DFT results

Within RPBE//rev-vdW-DF2, the reaction Ta((CH3)3CN)(HN(CH3)2)(NH)* → Ta((CH3)3CN)(NH)* + HN(CH3)2* on N-terminated ε-TaN(10-11) (remark: this method puts whole depositions too far uphill) is found to have a surface reaction energy ΔE, each adsorbate in its own cell of -0.02 eV.
CHCHCHCHCH* + O* -> CHCHCCHCH* + OH* on Rh (100) was studied in optB88-vdW//rev-vdW-DF2 (remark: not checked against measurements), where its surface reaction energy ΔE, each adsorbate in its own cell equals -0.49 eV.
Within rev-vdW-DF2, the reaction Ir(EtCp)(cod)* → Ir(cyclo[C(CH2CH2)CHCHCHCH])(cod)* + H* on Ir(100) (cod: 1,5-cyclooctadiene) (remark: this method puts whole depositions too far uphill; an adsorbate's ring lies on the surface, and has nearly left its metal) is found to have a surface reaction energy ΔE, each adsorbate in its own cell of -3.37 eV.
Within RPBE//r²SCAN+rVV10, the reaction O-H* + O-Co(iPr-amd)* → (O)2Co* + HiPr-amd (later ligand exchange; following O-H* + Co(iPr-amd)2 → O-Co(iPr-amd)* + HiPr-amd; the grafted Co is bonded to one O of the surface; iPr-amd = N,N'-diisopropylacetamidinato) on a-SiO<sub>2</sub> with 4.1 OH/nm² (1.45 nm² supercell) (remark: not checked against measurements; its electronic state is in doubt; one patch of a glass that a learned potential made; the initial surface has a lower form; the reference surface isn't in its lowest form) is found to have a reaction energy to the separated products at the best site found of -0.69 eV.
The reaction Si-Si + HCl → Si-Cl + H-Si of one molecule with one Si-Si bond in amorphous Si<sub>52</sub>N<sub>56</sub>H<sub>16</sub> (a model of Si-rich SiN:H at 13 at.% H concentration) (at one 2.43 Å bond picked for a low transition state, with the attacked Si bonded to 1 H, 2 N and 1 Si, and the leaving Si to 3 N and 1 Si at angles of 91°, 98° and 145° to the bond) was studied in r²SCAN+rVV10 (remark: this method missed its lab check on reaction energies; the glass is a bond-switching model), where its ΔE<sub>rxn</sub> (vs. free molecule + empty glass, negative = favourable) equals -0.28 eV.
Within rev-vdW-DF2, the transfer of one hydrogen atom from SiH<sub>2</sub>I<sub>2</sub>* to the surface, leaving SiHI<sub>2</sub>*, on I-modified NiSi(111) (Ni/Si-terminated, 5.2 preadsorbed I/nm²) (supercell area of 1.16 nm²) (remark: not checked against measurements; it may split as it lands; the layer rearranges into a higher form than its reference, and a lower one may exist; an adsorbed state may be short-lived) is found to have a surface reaction energy ΔE, each adsorbate in its own cell of 0.05 eV.
the reaction SiH<sub>3</sub>CH<sub>3</sub>* → SiH<sub>2</sub>CH<sub>3</sub>* + H* on Si-terminated tetragonal WSi<sub>2</sub>(112) precovered with 4.0 N(CH<sub>3</sub>)<sub>2</sub> per nm² (supercell area of 1.24 nm²) was studied in RPBE//rev-vdW-DF2 (remark: not checked against measurements), where its surface reaction energy ΔE, each adsorbate in its own cell equals 0.03 eV.
Within rev-vdW-DF2, the reaction SiH2Cl2* → SiH2Cl* + Cl* on Si-terminated PtSi(011) (axes b < a < c) precovered with 3.8 CH3 per nm² (1.58 nm² cell) (remark: not checked against measurements) is found to have a surface reaction energy ΔE, each adsorbate in its own cell of -1.39 eV.
The reaction CH3* + H* → CH4(g) (recombinative desorption) at facing atoms of two dimer rows (Ge-CH3 and Ge-H) on (001)-(2×1) surface of Si, clean away from the reaction site (2.36 nm² supercell) was studied in RPBE//r²SCAN+rVV10 (remark: not checked against measurements; a bare dimer is flat rather than buckled in some state; a state with two lone dangling bonds may have a lower, spin-polarized form), where its E<sub>rxn</sub> to fully separated products equals -0.05 eV.
The reaction La-O + HBr → La-Br + H-O of one molecule with one La-O bond in amorphous La<sub>2</sub>Si<sub>2</sub>O<sub>7</sub> network (one representative scissile bond (2.46 Å), attacked La centre bound to 6 O, leaving-group O bound to 1 Si and 2 La at 120° and 132° to the scissile bond) was studied in PBE0-D3(BJ) on r²SCAN+rVV10 geometries (remark: the same calculation in r2SCAN+rVV10 missed its lab check on reaction energies; a learned potential made the glass; other bonds change too; the search is unsure in glasses with a metal; the molecule falls apart with no barrier; includes a lasting rearrangement of the glass), where its ΔE<sub>rxn</sub> (vs. free molecule + empty glass, negative = favourable) equals 0.09 eV.
Within RPBE//rev-vdW-DF2, the reaction WO(C2H5)F3* → WOF3* + C2H5* on W(110) (remark: this method puts whole depositions too far uphill) is found to have a surface reaction energy ΔE, each adsorbate in its own cell of -1.14 eV.
Within rev-vdW-DF2, the elementary step AlH(CH<sub>3</sub>)<sub>2</sub>* → Al(CH<sub>3</sub>)<sub>2</sub>* + H* on NiAl(110) (Al/Ni termination) precovered with 3.0 ethylcyclopentadienyl (EtCp) per nm² (supercell area of 1.64 nm²) (remark: this method puts whole depositions too far uphill) is found to have a surface reaction energy ΔE, each adsorbate in its own cell of 0.08 eV.
SiH<sub>3</sub>SiH<sub>2</sub>SiH<sub>2</sub>* → SiH<sub>2</sub>SiH<sub>2</sub>* + SiH<sub>3</sub>* on the Sc/Si-terminated ScSi(010) surface (lattice parameters c < a < b) was studied in rev-vdW-DF2 (remark: not checked against measurements; an adsorbate has partly split), where its surface reaction energy ΔE, each adsorbate in its own cell equals -0.51 eV.
Within r²SCAN+rVV10//rev-vdW-DF2, N<sub>2</sub>H<sub>4</sub>* → 2 NH<sub>2</sub>* on acac-precovered Mo(321) (1.8 acac/nm²) (1.67 nm² cell, acac: acetylacetonate) (remark: not checked against measurements; the layer has a lower arrangement that the search missed) is found to have a surface reaction energy ΔE, each adsorbate in its own cell of -3.77 eV.
the surface reaction Hf(NH<sub>3</sub>)Cl<sub>2</sub>_ads → Hf(NH<sub>3</sub>)Cl_ads + Cl_ads on HfN(100), Hf/N termination was studied in optB88-vdW//rev-vdW-DF2 (remark: this method puts whole depositions too far uphill), where its surface reaction energy ΔE, each adsorbate in its own cell equals 0.83 eV.
Within r²SCAN+rVV10//rev-vdW-DF2, the reaction Al(CH3CH(CH2)CH3)(Cp)* → Al(Cp)* + CH3CH(CH2)CH3* on Al/Cu-terminated θ-CuAl2(101) (remark: this method puts whole depositions too far uphill) is found to have a surface reaction energy ΔE, each adsorbate in its own cell of -0.20 eV.
Within rev-vdW-DF2, breakdown of CCHCO already adsorbed on platinum (111) into CHC* and CO* (remark: not checked against measurements) is found to have a surface reaction energy ΔE, each adsorbate in its own cell of 0.00 eV.
Within optB88-vdW//rev-vdW-DF2, SiHOC(CH<sub>3</sub>)(CHC(CH<sub>3</sub>)(O))* → SiOC(CH<sub>3</sub>)(CHC(CH<sub>3</sub>)(O))* + H* on Ru(10-11) (remark: not checked against measurements) is found to have a surface reaction energy ΔE, each adsorbate in its own cell of -0.61 eV.
Within rev-vdW-DF2//r²SCAN+rVV10, the etch step COF2(g) → COF (on 1 O) + F (on 1 W) (COF2 breaking its C-F bond) on clean (001) facet of m-WO<sub>3</sub> (1.08 nm² supercell) (remark: not checked against measurements) is found to have a reaction energy ΔE<sub>r</sub> from the isolated reactants to the product of -0.48 eV.
Within RPBE//r²SCAN+rVV10, the reaction O-H* + Y(EtCp)3 → O-Y(EtCp)2* + EtCpH (first ligand exchange) on hydroxylated bixbyite Y2O3(111), with 3.1 bridging OH per nm² (1.94 nm² cell) (remark: not checked against measurements) is found to have an E(separated products) − E(separated reactants) of 0.30 eV, a reaction energy at the most stable site found, from separated reactants to separated products of 0.02 eV, a reaction energy ΔE, separated reactants → adsorbed products (before desorption) of 0.85 eV and an energy of desorption of the gaseous product of -0.55 eV.
Cl transfer from Al(N(CH<sub>3</sub>)<sub>2</sub>)Cl* to the Al-terminated D023-ZrAl<sub>3</sub>(110) surface, forming Al(N(CH<sub>3</sub>)<sub>2</sub>)* + Cl* was studied in r²SCAN+rVV10//rev-vdW-DF2 (remark: this method puts whole depositions too far uphill), where its surface reaction energy ΔE, each adsorbate in its own cell equals 0.42 eV.
Within r²SCAN+rVV10, the reaction Ta-N + NH3 → Ta-NH2 + H-N of one molecule with one Ta-N bond in amorphous Ta<sub>3</sub>N<sub>5</sub> network (minimum encountered when sampling such bonds) (remark: this method missed its lab check on reaction energies; a learned potential made the glass; the search is unsure in glasses with a metal; the attacked bond doesn't fully break) is found to have a ΔE<sub>rxn</sub> (vs. free molecule + empty glass, negative = favourable) of -0.68 eV.
Within r²SCAN+rVV10//rev-vdW-DF2, the reaction cyclo[CH2CH2CH2CH2CH]* → cyclo[CH2CH2CH2CHCH]* + H* on Al/Cu-terminated η2-CuAl(001) (axes b < c < a) (remark: not checked against measurements) is found to have a surface reaction energy ΔE, each adsorbate in its own cell of 0.29 eV.
The reaction TiCl4 → TiCl3* + Cl* (dissociative adsorption) on bare GaN(10-10) (0.99 nm² cell) was studied in r²SCAN+rVV10 (remark: not checked against measurements; other bonds change too), where its ΔE from reactants at infinite separation to product equals -3.52 eV.